Simulation summary

Crystal; Space group; Case; Method; Remark; Result; measured
CoAgCu2Al6; P3m1, No. 156; neutral Co on the Cu site (Co_Cu) (next to 8 Al and 3 Co), 30-atom host supercell; GGA-PBEsol; -; N(E) within ~0.4 eV of EF 0.245 states/eV per atom; -
GeSiC2; P3m1, No. 156; N dopant on a C site (N_C) (next to 3 Si), 1 in every 18 substituted; PET-OMAD-S+D3(BJ) (machine-learned potential); -; ΔE_sub -1.29 eV; -
WSiC2 (11-20); R3m, No. 160; 6.2-Å-thick slab; GGA-PBE; doubtful: the gap is so narrow that the bands may be crossed or inverted; calculated VBM–CBM gap 0.08 eV; -
Heusler Ru2TiSn (110); -; 6.6-Å-thick slab; LDA; doubtful: it includes the strain energy of another functional's geometry; γ_surf 2.45 J m⁻²; -
HfTiN2 (001); Pmmn, No. 59; 6.2-Å-thick slab; r²SCAN+SOC; -; N(E) within ~0.2 eV of EF 0.453 states/eV per atom; -
MgZn4SSe4; R3m; -; PET-OMat-S+D3(BJ) (machine-learned potential); -; ΔEf -0.80 eV per atom; -
D022 TiAl3 (100); -; 3.8-Å-thick slab; LDA; -; calculated VBM–CBM gap 0.00 eV; bulk TiAl3 (phase not stated): band gap 0 eV (metallic, no gap)
InP; -; thin (110)-oriented layer, roughly 8 Å in thickness, outermost P sites occupied by N; GGA-PBEsol; -; "avg. NN distance rNN 2.254 Å; vertical distance between the top and bottom atoms 5.306 Å; minimum distance d_min from a substitution site to any atom in the rest of the slab 2.124 Å"; -
Ga2TeSe; P3m1; sheet, 4 layers; revPBE+D3(BJ); -; ionization potential (IP) 4.46 eV; -
LuB2; -; thin (11-20)-oriented layer, slab thickness of about 10 Å; GGA-PBEsol; -; work function φ 3.45 eV; -
WMo2S6; Cm; sheet, 2 layers; vdW-DF-cx; doubtful; CBM depth below vacuum 4.31 eV; -
Ti5Al2C3 MAX phase; -; -; GGA-PBE; -; N(E) within ~0.4 eV of EF 0.340 states/eV per atom; -